At the LAK with a full core hole on r2SCAN geometries level, an O atom (neighbours Ga at 2.06 Å (which has 5 O), Zn at 2.09 Å (5 O), In at 2.11 Å (6 O), In at 2.23 Å (6 O)) in amorphous In-Ga-Zn oxide (In:Ga:Zn = 2:1:1) (defect-free, quenched sample 2, rearranged to a lower form, 1 eV broadening, energy scale calibrated to ZnO's measured peak) (remark: such values missed their lab check; a learned potential made the glass) shows an onset of the O K-edge absorption (where the cross-section reaches 0.25 Mb) of 531.85 eV, a centroid of the O K-edge absorption (over 528 to 548 eV) of 538.36 eV, a peak energy of the O K-edge absorption (1st of 3 peaks) of 535.1 eV, a peak energy of the O K-edge absorption (2nd of 3 peaks) of 537.2 eV and a peak energy of the O K-edge absorption (3rd of 3 peaks) of 541.7 eV.
At the r2SCAN with a full core hole level, an O atom (of a hydroxyl; neighbours Ga at 1.84 Å (which has 4 O), In at 2.12 Å (5 O); H at 1.042 Å; 1.04 Å from the defect) at interstitial H (charge +1; as a hydroxyl; nearest metals Ga at 2.3 Å, In at 2.7 Å, In at 2.8 Å, Ga at 2.8 Å and In at 3.0 Å) in InGaZnO<sub>4</sub> with an amorphous structure (convolved with a 1 eV broadening function, energies calibrated on the observed peak of ZnO) (remark: such values missed their lab check; a learned potential made the glass) shows an onset of the O K-edge absorption (where the cross-section reaches 0.25 Mb) of 533.15 eV, a centroid of the O K-edge absorption (over 528 to 548 eV) of 539.63 eV, a peak energy of the O K-edge absorption (1st of 2 peaks) of 535.4 eV and a peak energy of the O K-edge absorption (2nd of 2 peaks) of 540.4 eV.
At the LAK with a full core hole on r2SCAN geometries level, an O atom (neighbours In at 2.04 Å (which has 6 O), In at 2.07 Å (6 O), In at 2.12 Å (6 O)) in non-crystalline In-Ga oxide of metal composition In:Ga = 3:1 (defect-free, melt-quenched sample 3, broadened by 1 eV, energy scale aligned to the experimental peak of ZnO) (remark: such values missed their lab check; a learned potential made the glass) shows an onset of the O K-edge absorption (where the cross-section reaches 0.25 Mb) of 531.28 eV, a centroid of the O K-edge absorption (over 528 to 548 eV) of 538.46 eV, a peak energy of the O K-edge absorption (1st of 2 peaks) of 533.6 eV and a peak energy of the O K-edge absorption (2nd of 2 peaks) of 539.9 eV.
At the r2SCAN with a full core hole level, an O atom (neighbours Ga at 1.82 Å (which has 4 O), Zn at 1.95 Å (4 O), Zn at 1.99 Å (4 O); 2.77 Å from the defect) at an O vacancy (charge +2; the missing O was bonded to 1 In, 2 Ga and 1 Zn; nearest metals Zn at 2.3 Å, In at 2.6 Å, Ga at 2.8 Å, Ga at 2.9 Å and Ga at 3.1 Å) in amorphous In-Ga-Zn-O (In:Ga:Zn = 1:3:6) (convolved with a 1 eV broadening function, energies calibrated on the observed peak of ZnO) (remark: such values missed their lab check; a learned potential made the glass) shows an onset of the O K-edge absorption (where the cross-section reaches 0.25 Mb) of 531.89 eV, a centroid of the O K-edge absorption (over 528 to 548 eV) of 538.33 eV, a peak energy of the O K-edge absorption (1st of 2 peaks) of 534.6 eV and a peak energy of the O K-edge absorption (2nd of 2 peaks) of 543.4 eV.
At the r2SCAN with half a core hole level, an O atom (neighbours Ga at 1.85 Å (which has 4 O), Ga at 1.86 Å (4 O), In at 2.20 Å (6 O)) in amorphous In-Ga-Zn oxide (In:Ga:Zn = 5:1:3) (defect-free, quenched sample 2, 1 eV broadening, energy scale calibrated to ZnO's measured peak) (remark: such values missed their lab check; a learned potential made the glass) shows an onset of the O K-edge absorption (where the cross-section reaches 0.25 Mb) of 532.20 eV, a centroid of the O K-edge absorption (over 528 to 548 eV) of 538.91 eV, a peak energy of the O K-edge absorption (1st of 2 peaks) of 537.6 eV and a peak energy of the O K-edge absorption (2nd of 2 peaks) of 546.1 eV.
At the r2SCAN with half a core hole level, an O atom (neighbours Ga at 1.91 Å (which has 4 O), Zn at 2.04 Å (4 O), In at 2.14 Å (5 O), In at 2.21 Å (6 O); 3.8 Å from the defect) at an O vacancy (charge +2; the missing O was bonded to 2 In, 1 Ga and 1 Zn; nearest metals Ga at 2.3 Å, In at 2.3 Å, In at 2.5 Å, Zn at 2.7 Å and In at 3.6 Å) in amorphous In-Ga-Zn-O (In:Ga:Zn = 4:1:1) (convolved with a 1 eV broadening function, energies calibrated on the observed peak of ZnO) (remark: such values missed their lab check; a learned potential made the glass; includes a lasting rearrangement of the glass) shows an onset of the O K-edge absorption (where the cross-section reaches 0.25 Mb) of 532.22 eV, a centroid of the O K-edge absorption (over 528 to 548 eV) of 539.00 eV, a peak energy of the O K-edge absorption (1st of 4 peaks) of 533.9 eV, a peak energy of the O K-edge absorption (2nd of 4 peaks) of 535.5 eV, a peak energy of the O K-edge absorption (3rd of 4 peaks) of 540.3 eV and a peak energy of the O K-edge absorption (4th of 4 peaks) of 545.1 eV.
At the LAK with a full core hole on r2SCAN geometries level, an O atom (neighbours Ga at 1.93 Å (which has 4 O), Ga at 1.96 Å (3 O), Ga at 2.01 Å (4 O), In at 2.41 Å (5 O); 2.36 Å from the defect) at an O vacancy (charge 0; the missing O was bonded to 3 Ga; nearest metals Ga at 1.4 Å, Ga at 1.7 Å, Ga at 2.1 Å, Ga at 3.5 Å and Ga at 3.5 Å) in amorphous In-Ga-Zn oxide (In:Ga:Zn = 1:3:2) (1 eV broadening, energy scale calibrated to ZnO's measured peak) (remark: such values missed their lab check; a learned potential made the glass) shows an onset of the O K-edge absorption (where the cross-section reaches 0.25 Mb) of 532.54 eV, a centroid of the O K-edge absorption (over 528 to 548 eV) of 538.43 eV, a peak energy of the O K-edge absorption (1st of 3 peaks) of 533.7 eV, a peak energy of the O K-edge absorption (2nd of 3 peaks) of 536.3 eV and a peak energy of the O K-edge absorption (3rd of 3 peaks) of 538.3 eV.
According to LAK with a full core hole on r2SCAN geometries, an O atom (neighbours Zn at 1.90 Å (which has 4 O), Zn at 1.96 Å (4 O), Zn at 1.98 Å (5 O), Zn at 2.03 Å (4 O)) in amorphous In-Ga-Zn oxide (In:Ga:Zn = 5:1:6) (defect-free, quenched sample 2, 1 eV broadening, energy scale calibrated to ZnO's measured peak) (remark: such values missed their lab check; a learned potential made the glass) has an onset of the O K-edge absorption (where the cross-section reaches 0.25 Mb) of 531.71 eV, a centroid of the O K-edge absorption (over 528 to 548 eV) of 538.83 eV, a peak energy of the O K-edge absorption (1st of 2 peaks) of 534.4 eV and a peak energy of the O K-edge absorption (2nd of 2 peaks) of 546.6 eV.
At the r2SCAN with half a core hole level, an O atom (of a hydroxyl; neighbours In at 2.29 Å (which has 6 O), In at 2.34 Å (6 O), In at 2.43 Å (6 O); H at 0.974 Å; 0.97 Å from the defect) at interstitial H (charge +1; as a hydroxyl; nearest metals In at 2.6 Å, In at 2.7 Å, In at 2.7 Å, Ga at 2.9 Å and In at 3.0 Å) in amorphous In-Ga-Zn-O (In:Ga:Zn = 10:1:1) (convolved with a 1 eV broadening function, energies calibrated on the observed peak of ZnO) (remark: such values missed their lab check; a learned potential made the glass) shows an onset of the O K-edge absorption (where the cross-section reaches 0.25 Mb) of 533.45 eV, a centroid of the O K-edge absorption (over 528 to 548 eV) of 539.49 eV, a peak energy of the O K-edge absorption (1st of 2 peaks) of 536.6 eV and a peak energy of the O K-edge absorption (2nd of 2 peaks) of 544.4 eV.
According to LAK with a full core hole on r2SCAN geometries, an O atom (of a hydroxyl; neighbours Zn at 2.02 Å (which has 4 O), Zn at 2.05 Å (4 O), In at 2.30 Å (6 O); H at 0.993 Å; 0.99 Å from the defect) at interstitial H (charge +1; as a hydroxyl; nearest metals Zn at 2.3 Å, Zn at 2.4 Å, In at 2.7 Å, In at 2.8 Å and Ga at 2.9 Å) in amorphous In-Ga-Zn oxide (In:Ga:Zn = 4:2:3) (1 eV broadening, energy scale calibrated to ZnO's measured peak) (remark: such values missed their lab check; a learned potential made the glass; the structure isn't a minimum in HSE06; includes a lasting rearrangement of the glass) has an onset of the O K-edge absorption (where the cross-section reaches 0.25 Mb) of 533.65 eV, a centroid of the O K-edge absorption (over 528 to 548 eV) of 539.36 eV and a peak energy of the O K-edge absorption (the only peak) of 538.9 eV.
At the LAK with a full core hole on r2SCAN geometries level, an O atom (neighbours Ga at 1.82 Å (which has 4 O), Zn at 1.90 Å (5 O), Zn at 2.03 Å (4 O), Zn at 2.22 Å (5 O)) in amorphous In-Ga-Zn-O (In:Ga:Zn = 1:1:2) (defect-free, melt-quenched sample 4, broadened by 1 eV, energy scale aligned to the experimental peak of ZnO) (remark: such values missed their lab check; a learned potential made the glass) shows an onset of the O K-edge absorption (where the cross-section reaches 0.25 Mb) of 532.27 eV, a centroid of the O K-edge absorption (over 528 to 548 eV) of 538.89 eV, a peak energy of the O K-edge absorption (1st of 3 peaks) of 534.9 eV, a peak energy of the O K-edge absorption (2nd of 3 peaks) of 538.3 eV and a peak energy of the O K-edge absorption (3rd of 3 peaks) of 543.8 eV.
According to LAK with a full core hole on r2SCAN geometries, an O atom (neighbours Ga at 1.86 Å (which has 3 O), Ga at 1.89 Å (5 O), Zn at 1.93 Å (4 O); 2.48 Å from the defect) at an O vacancy (charge 0; the missing O was bonded to 2 Ga and 1 Zn; nearest metals Ga at 1.5 Å, Ga at 1.6 Å, Zn at 2.1 Å, Zn at 3.4 Å and Ga at 3.5 Å) in amorphous In-Ga-Zn-O (In:Ga:Zn = 1:2:1) (convolved with a 1 eV broadening function, energies calibrated on the observed peak of ZnO) (remark: such values missed their lab check; a learned potential made the glass) has an onset of the O K-edge absorption (where the cross-section reaches 0.25 Mb) of 532.06 eV, a centroid of the O K-edge absorption (over 528 to 548 eV) of 538.99 eV, a peak energy of the O K-edge absorption (1st of 3 peaks) of 534.0 eV, a peak energy of the O K-edge absorption (2nd of 3 peaks) of 538.9 eV and a peak energy of the O K-edge absorption (3rd of 3 peaks) of 543.9 eV.
According to r2SCAN with a full core hole, an O atom (neighbours Zn at 2.01 Å (which has 4 O), In at 2.10 Å (5 O), Zn at 2.10 Å (5 O), In at 2.17 Å (5 O)) in amorphous In-Ga-Zn-O (In:Ga:Zn = 1:1:4) (defect-free, melt-quenched sample 3, broadened by 1 eV, energy scale aligned to the experimental peak of ZnO) (remark: such values missed their lab check; a learned potential made the glass) has an onset of the O K-edge absorption (where the cross-section reaches 0.25 Mb) of 531.36 eV, a centroid of the O K-edge absorption (over 528 to 548 eV) of 538.60 eV, a peak energy of the O K-edge absorption (1st of 5 peaks) of 532.9 eV, a peak energy of the O K-edge absorption (2nd of 5 peaks) of 535.8 eV, a peak energy of the O K-edge absorption (3rd of 5 peaks) of 538.6 eV and a peak energy of the O K-edge absorption (4th of 5 peaks) of 540.3 eV.
At the r2SCAN with half a core hole level, the O atom (of those within 4 Å) whose 1s level changes most at an O vacancy (charge 0) in amorphous In-Ga-Zn-O (In:Ga:Zn = 3:1:1) (remark: such values missed their lab check; a learned potential made the glass; some sites may ionize in a larger cell; some sites include a lasting rearrangement of the glass) shows an onset of the O K-edge absorption (where the cross-section reaches 0.25 Mb, with 1 eV broadening, calibrated to ZnO's measured peak, mean over 16 sites) of 531.55 eV, an onset of the O K-edge absorption (where the cross-section reaches 0.25 Mb, with 1 eV broadening, calibrated to ZnO's measured peak, lowest of 16 sites) of 529.86 eV, an onset of the O K-edge absorption (where the cross-section reaches 0.25 Mb, with 1 eV broadening, calibrated to ZnO's measured peak, highest of 16 sites) of 532.36 eV, a scatter (1σ) of the onset of the O K-edge absorption (over 16 sites) of 0.65 eV, an onset of the O K-edge absorption (where the cross-section reaches 0.25 Mb, with 1 eV broadening, calibrated to ZnO's measured peak, mean over the 3 sites where it's bonded to 3 In) of 530.53 eV and an onset of the O K-edge absorption (where the cross-section reaches 0.25 Mb, with 1 eV broadening, calibrated to ZnO's measured peak, mean over the 3 sites where it's bonded to 3 In and 1 Ga) of 531.51 eV.
According to r2SCAN with half a core hole, an O atom (neighbours Zn at 2.03 Å (which has 4 O), In at 2.09 Å (5 O), In at 2.12 Å (5 O), In at 2.34 Å (6 O); 2.43 Å from the defect) at an O vacancy (charge +2; the missing O was bonded to 2 In and 2 Zn; nearest metals In at 2.4 Å, Zn at 2.7 Å, In at 2.8 Å, Zn at 3.2 Å and In at 3.6 Å) in amorphous In-Ga-Zn-O (In:Ga:Zn = 2:1:2) (convolved with a 1 eV broadening function, energies calibrated on the observed peak of ZnO) (remark: such values missed their lab check; a learned potential made the glass; includes a lasting rearrangement of the glass) has an onset of the O K-edge absorption (where the cross-section reaches 0.25 Mb) of 531.49 eV, a centroid of the O K-edge absorption (over 528 to 548 eV) of 538.46 eV, a peak energy of the O K-edge absorption (1st of 3 peaks) of 534.9 eV, a peak energy of the O K-edge absorption (2nd of 3 peaks) of 537.3 eV and a peak energy of the O K-edge absorption (3rd of 3 peaks) of 545.9 eV.
At the r2SCAN with half a core hole level, an O atom (neighbours Ga at 1.91 Å (which has 5 O), Ga at 1.94 Å (5 O), Ga at 1.96 Å (5 O)) in Ga<sub>2</sub>O<sub>3</sub> with an amorphous structure (defect-free, melt-quenched sample 4, broadened by 1 eV, energy scale aligned to the experimental peak of ZnO) (remark: such values missed their lab check; a learned potential made the glass) shows an onset of the O K-edge absorption (where the cross-section reaches 0.25 Mb) of 532.39 eV, a centroid of the O K-edge absorption (over 528 to 548 eV) of 539.37 eV, a peak energy of the O K-edge absorption (1st of 3 peaks) of 534.4 eV, a peak energy of the O K-edge absorption (2nd of 3 peaks) of 539.6 eV and a peak energy of the O K-edge absorption (3rd of 3 peaks) of 542.4 eV.